Q: What does r2SCAN+rVV10 give for a single Mo adatom at a B step (with a triangular microfacet) of Au(111) (remark: the adatom is metastable, as it's lower once it enters or rearranges the surface)?
A: The distance to the nearest Au atom (at the step's foot) is 2.69 Å, the Bader charge (at the step's foot) is 0.83 e and the magnitude of its Hirshfeld spin moment (at the step's foot) is 3.69 μB.

Q: What does r2SCAN+rVV10 give for a single Mo adatom on two layers of pseudomorphic Au on Ru(0001) (remark: the added element's arrangement is assumed)?
A: The distance to the nearest Au atom (at the easiest hop's saddle) is 2.77 Å, the height above the clean surface's outermost atom (at the easiest hop's saddle) is 2.14 Å, the Bader charge (at the easiest hop's saddle) is 0.72 e and the magnitude of its Hirshfeld spin moment (at the easiest hop's saddle) is 4.23 μB.